{"compound": "Ge₂MoNbSi₆W₂", "space_group": "Pm", "system": "(001)-plane biaxial strain: +1%", "method": "DFT (PBE)", "density of states within about 0.4 eV of the Fermi energy [states/eV per atom]": 0.236}
{"compound": "As₂BaCuRu", "space_group": "I-4m2", "method": "DFT (PBEsol)", "density of states within about 0.4 eV of the Fermi energy [states/eV per atom]": 0.755}
{"compound": "Ag₁₂AuIn₃", "space_group": "Pmmm", "system": "uniaxially strained by -0.8% along [010]", "method": "DFT (PBEsol)", "density of states within about 0.4 eV of the Fermi energy [states/eV per atom]": 0.294, "E_strain [meV atom⁻¹]": 0.341, "σ (uniaxial, tension positive) [GPa]": -0.821}
{"compound": "Co₆Ge₃Si₃Zr", "space_group": "P-6m2", "method": "DFT (PBEsol)", "density of states within about 0.4 eV of the Fermi energy [states/eV per atom]": 0.689}
{"compound": "CoNi₃Pt₂Si₆", "space_group": "P4mm", "system": "(001)-plane biaxial strain: -1%", "method": "DFT (r2SCAN)", "density of states within about 0.4 eV of the Fermi energy [states/eV per atom]": 0.248}
{"compound": "CoCrO4", "space_group": "Cmcm", "system": "+2.4% biaxial strain in the (010) plane", "method": "DFT (PBE)", "remark": "doubtful", "density of states within about 0.4 eV of the Fermi energy [states/eV per atom]": 0.591, "E_strain [meV atom⁻¹]": 43.87, "mean biaxial stress (tension positive) [GPa]": 9.184}
{"compound": "Cu₃In₄Ni₅", "space_group": "P3m1", "system": "uniaxially strained by -2% along [0001]", "method": "DFT (LDA)", "density of states within about 0.4 eV of the Fermi energy [states/eV per atom]": 0.536}
{"compound": "C₅GeSi₅Sn", "space_group": "P3m1", "system": "(0001)-plane biaxial strain: +1%", "method": "revTPSS", "density of states within about 0.4 eV of the Fermi energy [states/eV per atom]": 0.112}
{"compound": "AlC₄SiTi₆", "space_group": "P-6m2", "method": "revPBE", "density of states within about 0.4 eV of the Fermi energy [states/eV per atom]": 0.314}
{"compound": "MnCoSi", "space_group": "Pnma", "method": "DFT (PBE)", "density of states within about 0.4 eV of the Fermi energy [states/eV per atom]": 0.719, "spin polarisation in the vicinity of the Fermi level [%]": -17.46, "maximum site-projected spin moment [Bohr magnetons]": 2.661, "measured": "ordered moment 3 μB (TiNiSi type, for Mn, approximate)"}
{"compound": "SnTe₂", "space_group": "Fd-3m", "method": "DFT (LDA)", "density of states within about 0.4 eV of the Fermi energy [states/eV per atom]": 0.695}
{"compound": "filled skutterudite CaOs4Sb12", "space_group": "Im-3", "method": "DFT (PBE)", "density of states within about 0.4 eV of the Fermi energy [states/eV per atom]": 0.526}
{"compound": "SiGe5Sb8", "space_group": "Pm", "method": "DFT (LDA)", "remark": "doubtful", "density of states within about 0.4 eV of the Fermi energy [states/eV per atom]": 0.371}
{"compound": "Hf4AlN3", "space_group": "P63/mmc", "method": "DFT (LDA)", "density of states within about 0.4 eV of the Fermi energy [states/eV per atom]": 0.239}
{"compound": "AgS", "space_group": "I41/acd", "method": "RPBE", "remark": "doubtful", "density of states within about 0.4 eV of the Fermi energy [states/eV per atom]": 0.415}
{"compound": "Ag₉In₂Sn", "space_group": "P-3m1", "method": "DFT (r2SCAN)", "density of states within about 0.4 eV of the Fermi energy [states/eV per atom]": 0.286}